r2SCAN + spin-orbit coupling run on Cs2KGaAs2 (Ibam) finished: valence spin splitting = 0.00 meV, valence spin splitting coefficient α = 0.00 eV Å, conduction spin splitting = 0.00 meV, conduction spin splitting coefficient α = 0.00 eV Å
r2SCAN + spin-orbit coupling run on tantalum osmium antimonide (TaOsSb) (F-43m) finished: valence spin splitting = 12 meV, valence spin splitting coefficient α = 0.24 eV Å, conduction spin splitting = 0.00 meV, conduction spin splitting coefficient α = 0.08 eV Å
r2SCAN + spin-orbit coupling run on calcium tin fluoride (CaSnF6) (R-3) finished: valence spin splitting = 0.00 meV, valence spin splitting coefficient α = 0.00 eV Å, conduction spin splitting = 0.00 meV, conduction spin splitting coefficient α = 0.00 eV Å
r2SCAN + spin-orbit coupling run on MgSiF6·6H2O (P21/c) finished: valence spin splitting = 0.00 meV, valence spin splitting coefficient α = 0.00 eV Å, conduction spin splitting = 0.00 meV, conduction spin splitting coefficient α = 0.00 eV Å